Computed values

Calculations on AuAg4In (space group P3m1) with HSE06 hybrid DFT (remark: doubtful: it includes the strain energy of another functional's geometry) yield an E_f of 0.01 eV atom⁻¹.

Calculations on AuAsS (space group Pca2_1) with vdW-DF3-opt2 (remark: doubtful: it includes the strain energy of another functional's geometry) yield an E_f of -0.10 eV atom⁻¹.

Calculations on Fe3Al4 (space group C2/m) with DFT (PBEsol) yield an E_f of -0.33 eV atom⁻¹.

With optB88-vdW, we obtain for LaY5Al4 (space group P4/mmm) (remark: doubtful: it includes the strain energy of another functional's geometry) an E_f of -0.38 eV atom⁻¹.

With PET-OMat-S (machine-learned potential), we obtain for CsVSSe2 (space group P-1) an E_f of -0.94 eV atom⁻¹.

Calculations on MgP2 (space group Pna2_1) with MACE-MPA-0 (machine-learned potential) yield an E_f of -0.36 eV atom⁻¹.

With r2SCAN meta-GGA, we obtain for Cd6MgMnS4Se4 (space group P2/m) an E_f of -0.81 eV atom⁻¹.

Calculations on Zr5Ti3Au2Ag2 (space group Imm2) with DFT (PBEsol) yield an E_f of -0.23 eV atom⁻¹.